First-principles data

According to r2SCAN+U shifted to the HSE06 gap, MnNb$_{3}$O$_{24}$P$_{6}$ (#1) has a refractive index at long wavelengths of 1.77, an electronic permittivity of 3.15, a refractive index at 589 nm of 1.81, a birefringence at long wavelengths of 0.028, a birefringence at 589 nm of 0.031 and a Abbe number of 26.

At the r2SCAN+rVV10 shifted to the HSE06 gap level, CsLiThTe3 (Cmcm) shows a refractive index at long wavelengths of 2.50, an electronic permittivity of 6.27, a refractive index at 589 nm of 2.82, a birefringence at long wavelengths of 0.209, a birefringence at 589 nm of 0.381 and an onset of direct absorption at 1 per μm of 2.49 eV.

According to r2SCAN shifted to the HSE06 gap, FrLuO$_{2}$ (#194) has a refractive index at long wavelengths of 2.00, an electronic permittivity of 4.01, a refractive index at 589 nm of 2.04, a birefringence at long wavelengths of 0.071, a birefringence at 589 nm of 0.070 and a Abbe number of 36.

According to r2SCAN shifted to the HSE06 gap, CuEuSScSe$_{2}$ (#63) has a refractive index at long wavelengths of 2.93, an electronic permittivity of 8.57, a refractive index at 589 nm of 2.89, a birefringence at long wavelengths of 0.186, a birefringence at 589 nm of 0.255 and an onset of direct absorption at 1 per μm of 1.35 eV.

At the r2SCAN+rVV10 shifted to the HSE06 gap level, Ba$_{2}$K$_{2}$O$_{3}$ (#12) shows a refractive index at long wavelengths of 1.82, an electronic permittivity of 3.33, a refractive index at 589 nm of 1.91, a birefringence at long wavelengths of 0.160, a birefringence at 589 nm of 0.217 and an onset of direct absorption at 1 per μm of 2.71 eV.

According to r2SCAN+rVV10 shifted to the HSE06 gap, Fe$_{2}$RaSe$_{4}$ (#87) has a refractive index at long wavelengths of 2.83, an electronic permittivity of 8.04, a refractive index at 589 nm of 3.58, a birefringence at long wavelengths of 0.218, a birefringence at 589 nm of 0.371 and an onset of direct absorption at 1 per μm of 2.22 eV.

At the r2SCAN+rVV10 shifted to the HSE06 gap level, AlInSe$_{3}$ (#12) shows a refractive index at long wavelengths of 2.67, an electronic permittivity of 7.12, a refractive index at 589 nm of 3.19, a birefringence at long wavelengths of 0.269, a birefringence at 589 nm of 0.594 and an onset of direct absorption at 1 per μm of 1.88 eV.

At the r2SCAN+rVV10 shifted to the HSE06 gap level, GePS (#52) shows a refractive index at long wavelengths of 2.76, an electronic permittivity of 7.60, a refractive index at 589 nm of 2.99, a birefringence at long wavelengths of 0.146, a birefringence at 589 nm of 0.173 and an onset of direct absorption at 1 per μm of 2.69 eV.

At the r2SCAN+rVV10 shifted to the HSE06 gap level, stannite Cu$_{2}$SiTe$_{4}$Zn shows a refractive index at long wavelengths of 3.16, an electronic permittivity of 9.98, a refractive index at 589 nm of 3.53, a birefringence at long wavelengths of 0.122, a birefringence at 589 nm of 0.508 and an onset of direct absorption at 1 per μm of 1.22 eV.

According to r2SCAN shifted to the HSE06 gap, Ag$_{4}$AlF$_{7}$ (#12) has a refractive index at long wavelengths of 1.68, an electronic permittivity of 2.83, a refractive index at 589 nm of 1.72, a birefringence at long wavelengths of 0.057, a birefringence at 589 nm of 0.063 and an onset of direct absorption at 1 per μm of 3.05 eV.

According to r2SCAN+U shifted to the HSE06 gap, MnHfSb2O8 (Cmmm) has a refractive index at long wavelengths of 2.01, an electronic permittivity of 4.05, a refractive index at 589 nm of 2.09, a birefringence at long wavelengths of 0.098, a birefringence at 589 nm of 0.056 and an onset of direct absorption at 1 per μm of 2.62 eV.

According to r2SCAN shifted to the HSE06 gap, cubic Fr2LiIrC6N6 (#225) has a refractive index at long wavelengths of 1.73, an electronic permittivity of 3.01, a refractive index at 589 nm of 1.76, a Abbe number of 41, an onset of direct absorption at 1 per μm of 6.81 eV and a calculated onset above band gap of 0.39 eV.

According to r2SCAN shifted to the HSE06 gap, Ge$_{2}$O$_{7}$YYb (#5) has a refractive index at long wavelengths of 1.67, an electronic permittivity of 2.78, a refractive index at 589 nm of 1.68, a birefringence at long wavelengths of 0.028, a birefringence at 589 nm of 0.028 and a Abbe number of 84.

At the r2SCAN+rVV10 shifted to the HSE06 gap level, NbHTeSe (R3m) shows a refractive index at long wavelengths of 3.47, an electronic permittivity of 12.0, a refractive index at 589 nm of 4.15, a birefringence at long wavelengths of 0.364, a birefringence at 589 nm of 0.592 and an onset of direct absorption at 1 per μm of 2.17 eV.

At the r2SCAN shifted to the HSE06 gap level, AgBiCs$_{2}$F$_{6}$ (#225) shows a refractive index at long wavelengths of 1.65, an electronic permittivity of 2.73, a refractive index at 589 nm of 1.68, a Abbe number of 35, an onset of direct absorption at 1 per μm of 5.17 eV and a calculated onset above band gap of 0.86 eV.

At the r2SCAN+rVV10 shifted to the HSE06 gap level, Br$_{6}$Na$_{2}$NpTl (#146) shows a refractive index at long wavelengths of 1.79, an electronic permittivity of 3.19, a refractive index at 589 nm of 1.82, a birefringence at long wavelengths of 0.004, a birefringence at 589 nm of 0.008 and a Abbe number of 32.

According to r2SCAN+rVV10 shifted to the HSE06 gap, Te$_{3}$Y$_{2}$ (#70) has a refractive index at long wavelengths of 2.87, an electronic permittivity of 8.23, a refractive index at 589 nm of 3.59, a birefringence at long wavelengths of 0.008, a birefringence at 589 nm of 0.071 and an onset of direct absorption at 1 per μm of 2.08 eV.

According to r2SCAN shifted to the HSE06 gap, S$_{3}$Sc$_{2}$ (#148) has a refractive index at long wavelengths of 2.56, an electronic permittivity of 6.58, a refractive index at 589 nm of 2.80, a birefringence at long wavelengths of 0.047, a birefringence at 589 nm of 0.045 and an onset of direct absorption at 1 per μm of 2.92 eV.

According to r2SCAN+U shifted to the HSE06 gap, FO$_{3}$V$_{2}$ (#5) has a refractive index at long wavelengths of 2.49, an electronic permittivity of 6.19, a refractive index at 589 nm of 3.26, a birefringence at long wavelengths of 0.233, a birefringence at 589 nm of 0.459 and an onset of direct absorption at 1 per μm of 2.06 eV.

According to r2SCAN+rVV10 shifted to the HSE06 gap, Ca$_{3}$SbTe (#64) has a refractive index at long wavelengths of 3.14, an electronic permittivity of 9.87, a refractive index at 589 nm of 3.05, a birefringence at long wavelengths of 0.097, a birefringence at 589 nm of 0.385 and an onset of direct absorption at 1 per μm of 0.90 eV.

According to r2SCAN shifted to the HSE06 gap, GeKO$_{5}$Pu (#15) has a refractive index at long wavelengths of 2.00, an electronic permittivity of 3.99, a refractive index at 589 nm of 2.13, a birefringence at long wavelengths of 0.183, a birefringence at 589 nm of 0.281 and an onset of direct absorption at 1 per μm of 2.41 eV.

According to r2SCAN+rVV10 shifted to the HSE06 gap, Mg2In2SeS4 (P-3m1) has a refractive index at long wavelengths of 2.39, an electronic permittivity of 5.72, a refractive index at 589 nm of 2.58, a birefringence at long wavelengths of 0.184, a birefringence at 589 nm of 0.377 and an onset of direct absorption at 1 per μm of 2.15 eV.

According to r2SCAN shifted to the HSE06 gap, Cu3Cr(PO4)4 (Pm) has a refractive index at long wavelengths of 2.38, an electronic permittivity of 5.66, a refractive index at 589 nm of 2.69, a birefringence at long wavelengths of 0.827, a birefringence at 589 nm of 1.126 and an onset of direct absorption at 1 per μm of 1.52 eV.

At the r2SCAN shifted to the HSE06 gap level, Li$_{2}$N$_{4}$PV (#82) shows a refractive index at long wavelengths of 2.40, an electronic permittivity of 5.74, a refractive index at 589 nm of 2.53, a birefringence at long wavelengths of 0.080, a birefringence at 589 nm of 0.085 and a Abbe number of 14.

According to r2SCAN shifted to the HSE06 gap, CrH$_{4}$K (#2) has a refractive index at long wavelengths of 1.80, an electronic permittivity of 3.25, a refractive index at 589 nm of 1.86, a birefringence at long wavelengths of 0.229, a birefringence at 589 nm of 0.276 and a Abbe number of 20.

According to r2SCAN+rVV10 shifted to the HSE06 gap, BiClS (#62) has a refractive index at long wavelengths of 2.65, an electronic permittivity of 7.05, a refractive index at 589 nm of 2.88, a birefringence at long wavelengths of 0.093, a birefringence at 589 nm of 0.150 and an onset of direct absorption at 1 per μm of 2.81 eV.

According to r2SCAN+rVV10 shifted to the HSE06 gap, Br$_{6}$In$_{2}$Th (#15) has a refractive index at long wavelengths of 2.22, an electronic permittivity of 4.93, a refractive index at 589 nm of 2.33, a birefringence at long wavelengths of 0.048, a birefringence at 589 nm of 0.057 and a Abbe number of 14.

According to r2SCAN shifted to the HSE06 gap, BCaO$_{4}$Pr (#62) has a refractive index at long wavelengths of 1.76, an electronic permittivity of 3.10, a refractive index at 589 nm of 1.78, a birefringence at long wavelengths of 0.022, a birefringence at 589 nm of 0.024 and a Abbe number of 51.

According to r2SCAN shifted to the HSE06 gap, F$_{6}$NaSnTl (#149) has a refractive index at long wavelengths of 1.50, an electronic permittivity of 2.24, a refractive index at 589 nm of 1.51, a birefringence at long wavelengths of 0.001, a birefringence at 589 nm of 0.002 and a Abbe number of 41.

According to r2SCAN+U shifted to the HSE06 gap, FeGa$_{2}$GeO$_{6}$ (#15) has a refractive index at long wavelengths of 1.94, an electronic permittivity of 3.75, a refractive index at 589 nm of 1.98, a birefringence at long wavelengths of 0.044, a birefringence at 589 nm of 0.049 and an onset of direct absorption at 1 per μm of 3.47 eV.

At the r2SCAN shifted to the HSE06 gap level, Ce$_{2}$O$_{6}$Th (#139) shows a refractive index at long wavelengths of 2.29, an electronic permittivity of 5.26, a refractive index at 589 nm of 2.41, a birefringence at long wavelengths of 0.001, a birefringence at 589 nm of 0.000 and a Abbe number of 14.

According to r2SCAN+rVV10 shifted to the HSE06 gap, C16H10HgN4S4 (C2) has a refractive index at long wavelengths of 2.00, an electronic permittivity of 3.98, a refractive index at 589 nm of 2.08, a birefringence at long wavelengths of 0.344, a birefringence at 589 nm of 0.409 and a Abbe number of 15.